crystal  space group  method  remark  formation energy [eV per atom]
monoclinic CaCl5Ti  C2/c  DFT (LDA)  doubtful: it includes the strain energy of another functional's geometry  -2.0